crystal	space group	system	functional	remark	result
reaction Ru(CH2CHCHCH2)(PhEt)* → Ru(CH2CHCHCH)(PhEt)* + H* on Ru(0001) precovered with 7.5 CO per nm²	-	1.59 nm² cell, PhEt: ethylbenzene	rev-vdW-DF2	-	C-H distance in the transition state (breaking bond) 1.57 Å; magnitude of the transition state's imaginary frequency (rigid slab) 739 cm-1; net Bader charge on the adsorbate in the transition state 0.01 e; zero-point correction to the forward barrier -0.23 eV
amorphous InGaZnO_x (In/Ga/Zn molar ratio 2/3/1)	-	In atom (neighbours O at 2.03, 2.11, 2.11 and 2.12 Å; nearest metal Zn at 2.85 Å; 2.0 Å from the defect) at an O vacancy (charge +2; the missing O was bonded to 2 In, 1 Ga and 1 Zn; nearest metals In at 2.0 Å, Zn at 2.0 Å, In at 2.4 Å, Ga at 2.6 Å and Ga at 3.6 Å)	r²SCAN	not checked against measurements; a learned potential made the glass; without the cell's charged background, about 0.2 eV higher per unit of positive charge; with the core hole its sign may differ	initial-state In 1s binding-energy shift (relative to its element's mean in the defect-free film) 0.84 eV; initial-state In 1s binding-energy shift (relative to the same atom without the defect) 0.64 eV
bixbyite In2O3	Ia-3	Ga on In's site next to Hf on In's site, charge +1, on the In site with 6 O at 2.18 Å and the In site with 6 O at 2.13 to 2.23 Å, atom: O with 1 Hf at 2.06 Å, 1 Ga at 2.13 Å and 2 In at 2.28 to 2.29 Å, 2.1 Å from the defect	r²SCAN	-	Bader charge of O (ground state) -1.32 e; change in the Bader charge of O (from the perfect crystal) -0.03 e
AuAl2	Fm-3m	free-standing 0.85 nm thick (110) film, 4 atomic layers, 300 K, current along [001]	PBEsol + non-self-consistent spin-orbit coupling on rescaled r²SCAN geometries	not checked against measurements	ballistic conductance per width (Fermi level shifted by -0.2 eV) 5.77 G₀/nm; ballistic conductance per width (Fermi level shifted by -0.1 eV) 5.81 G₀/nm; ballistic conductance per width (Fermi level shifted by +0.1 eV) 7.23 G₀/nm; ballistic conductance per width (Fermi level shifted by +0.2 eV) 7.14 G₀/nm
gaseous FeCl2(CO)3	-	name: tricarbonyldichloroiron	r²SCAN-D4//ωB97X-D3(BJ)	not checked against measurements; a ground state's spin is unsure; this method's vertical and adiabatic electronic energies are in an impossible order, so at least one is poor	adiabatic electron affinity 3.86 eV
Ir	Fm-3m	cleavage through a sheet of Fe on Ir sites in the (111) plane, 3.91 Fe per nm² or 1 per 4 primitive cells of the plane, neutral cell, cut between atomic planes 2.22 Å apart	r²SCAN	this method missed its lab check	change in the relaxed work of separation per Fe atom (its segregation energy from the crystal to the new surface, negative if it embrittles) 0.12 eV; relative change in the relaxed work of separation (from the pure crystal's) 1.5 %
cubic diamond (C)	-	ruthenium at a substitutional site, charge -1, spin 1/2, about C3v symmetry, nucleus: C with 4 C at 1.50 to 1.56 Å and 1 Ru at 2.47 Å, 2.47 Å from the atom with the most spin, mean of 3 alike	r²SCAN on HSE06 geometries	-	net spin on the atom (in its Voronoi cell) 0.009 electrons
SiO₂ layer on Si(001)	-	Si dangling bond (backed by three Si, a centre of the Pb family) near the interface, 0.9 Å into the Si from interface 1, total charge 0, reaction: Si• + H2 → Si-H + H	RPBE	one path at one site in one model; the released atom ends up bonded, not free; the products have a lower arrangement; the same calculation in HSE06 missed its lab check	reverse barrier 0.14 eV; reaction energy (final less initial state) 0.24 eV
glassy HfF₄	-	ligand transfer F* + BBr3 → Br* + BFBr2, which hands Br to a top Hf atom (originally bonded to 6 F), A = 1.39 nm² per surface cell	ωB97M-V//r²SCAN+rVV10	not checked against measurements; one site of one small amorphous model	energy of the most strongly bound state found (relative to the separated reactants) -1.02 eV; reaction energy (from the most strongly bound state found to the separated products) 0.53 eV
MoO₂Cl₂ on Si-terminated Mo₃Si(110) with 16.3 O atoms per nm² preadsorbed	-	lateral cell area: 1.35 nm²	RPBE//rev-vdW-DF2	the same calculation in rev-vdW-DF2 missed its lab check on clean surfaces; the surface itself rearranges; the layer rearranges into a higher form than its reference, and a lower one may exist; an adsorbed state may be short-lived; it may split as it lands; the layer has a lower arrangement that the search missed; the search may have missed a lower arrangement of the layer; may include a further rebuilding of the surface	adsorption energy (negative if bound) -1.60 eV
α-quartz SiO₂	P3₂21, #154	germanium-hydrogen pair (Ge_Si–Hᵢ), μ_tot(q = 0) = 1 μB, μ_tot(q = -1) = 0 μB	r²SCAN	it has rearranged away from the named sites; one charge is never the lowest (negative U); such barriers missed their lab check, and real ones can be far lower	classical capture barrier from the configuration-coordinate curves (electron capture at charge 0) 0.45 eV; Marcus capture barrier (electron capture at charge 0) 0.26 eV; Marcus capture barrier (hole capture at charge -1) 0.63 eV
reaction Ge(GeH₃)(OH)₂-GeH₃ + OH⁻ (Ge-Ge cleavage, aqueous, Ge cluster model)	-	1 explicit waters beyond the reactants, c(etchant) = 1 mol/L, associative	B3LYP-D4/C-PCM	this method missed its lab check; with so few waters the barrier may be far off; ωB97M-V's barriers for Ge and SiGe are far above those from measured etch rates	Gibbs energy rise at 25 °C (between the two points that set ωB97M-V's barrier) 70.6 kJ/mol
paratellurite (TeO₂)	-	palladium at an interstitial site	DD-RSH-CAM	-	distance from the Pd atom to its nearest neighbour, O (charge +4) 1.89 Å; distance from the Pd atom to its nearest neighbour, O (charge +2) 1.94 Å; distance from the Pd atom to its nearest neighbour, O (charge +1) 2.08 Å; distance from the Pd atom to its nearest neighbour, O (charge 0) 1.99 Å
elementary step *SiBrCl → *SiCl + *Br on tetragonal-phase MoSi₂(110) with mixed Mo/Si termination	-	-	rev-vdW-DF2	not checked against measurements	reaction energy (each species adsorbed separately) -0.32 eV
monoclinic ZrO₂	P2₁/c, #14	yttrium-yttrium pair (Y_Zr–Y_Zr), charge -1, spin 1/2, about C1 symmetry, nucleus: Y with 7 O at 2.18 to 2.32 Å, part of the defect, 2.27 Å from the atom with the most spin	DD-PBE0 on HSE06 geometries	this charge is never the stable one	net spin on the atom (in its Voronoi cell) -0.005 electrons
MgZn₃Se₄	P4̄3m, #215	platinum substituting for magnesium, alloy with an ordered atomic arrangement	DD-RSH-CAM	a charge may not be stable	highest stable charge 2 e; lowest stable charge -2 e